Within r2SCAN, Ca$_{3}$Pd$_{3}$Ag (space group Cmcm) is found to have a nearest-neighbour spacing d(Pd–Pd) of 2.66 Å, a distance between the nearest palladium and silver atoms of 2.70 Å and a distance between the nearest calcium and palladium atoms of 2.96 Å.

Within r2SCAN+rVV10, Ge$_{3}$Te$_{2}$Se (space group C2/m) is found to have a distance between the nearest germanium and selenium atoms of 2.83 Å and a distance between the nearest germanium and tellurium atoms of 2.90 Å.

Within r2SCAN, Ba$_{3}$Rh$_{2}$Zn (space group P2$_{1}$/c) is found to have a distance between the nearest rhodium and zinc atoms of 2.46 Å and a distance between the nearest barium and rhodium atoms of 2.94 Å.

Ba$_{2}$Mg$_{3}$Ga (space group R$\bar{3}$m) was studied in r2SCAN, where its nearest-neighbour spacing d(Mg–Mg) equals 3.18 Å, its distance between the nearest magnesium and gallium atoms equals 3.23 Å and its distance between the nearest barium and gallium atoms equals 3.72 Å.